Within hybrid DFT (HSE06), tetragonal ordered Sr0.25Ca0.75Pd (#123) (remark: doubtful: it includes the strain energy of another functional's geometry) is found to have a formation energy of -0.71 eV per atom.

Within r2SCAN+rVV10, rhombohedral InSbGeTe4 (#160) is found to have a formation energy of -0.19 eV per atom.

tetragonal ordered W0.5Mo0.5Ge2 (#123) was studied in DFT (LDA) (remark: doubtful: it includes the strain energy of another functional's geometry), where its formation energy equals -0.14 eV per atom.

Within DFT-PBEsol, orthorhombic YFeAl4 (#51) is found to have a formation energy of -0.47 eV per atom.

monoclinic ZrCl2Br2 (#13) was studied in r2SCAN+D3(BJ), where its formation energy equals -1.98 eV per atom.

orthorhombic Sn2OFBr (#67) was studied in r2SCAN+D3(BJ)-ATM, where its formation energy equals -1.59 eV per atom.

Within hybrid DFT (HSE06), tetragonal Pd6ZnSi (#139) (remark: doubtful: it includes the strain energy of another functional's geometry) is found to have a formation energy of -0.53 eV per atom.

Within PET-MAD-S 1.6 (machine-learned potential), rhombohedral ordered In0.8Ga0.2Te0.6Se0.4 (#160) is found to have a formation energy of -0.42 eV per atom.